Computed values

When La5Ir2Pt2 (No. 64) is calculated with r²SCAN, the DOS(E_F) (with SOC) is 0.50 per eV per atom and the cohesive energy E_c including the spin-orbit interaction is 5.63 eV/atom.

When Cs3AmF7 (No. 8) is calculated with r²SCAN, the E_above_hull is 9 meV per atom, the atomization energy per atom is 4.24 eV/atom, the density ρ is 4.99 g cm⁻³ and the formation energy with SOC is -3.323 eV/atom.

When TlSrTiBr6 (No. 9) is calculated with r2SCAN+U+rVV10, the conduction-band effective mass is 11.00 m0.

We ran r²SCAN on TiNb5 (Cmmm) and found that its electric field gradient V_zz at Ti is 0.64 ×10²¹ V/m², its quadrupole asymmetry parameter for titanium is 0.02, its Ti quadrupolar coupling constant C_Q (absolute value) is 3.80 MHz and its frequency of the uppermost Ti NQR line is 0.814 MHz.